First-principles data

Crystal  Symmetry  Case  experiment  Method  Result
NaBa2TcH6  Fm-3m, no. 225  -  -  r²SCAN  cell volume per atom 13.6 Å³ per atom
Mn3Al5  I4/mmm, no. 139  double counting: fixed, kelvin: 600  -  PBEsol+DMFT at 600 K with a fixed double counting  DMFT magnetic-ion character of the band-edge states (lesser of the two edge values, 0 if there is no gap or a broad band defines it) 0.0 %
TlIn3Te6  Cm, no. 8  -  -  r²SCAN  density 5.09 g/cm³; cohesive energy per atom 2.64 eV per atom
LiClO4·H2O  P1  -  LiClO4(H2O)1 (phase not stated): formation enthalpy = -166.6 kcal/mol (298 K)  r2SCAN+rVV10  heat of formation -0.81 eV per atom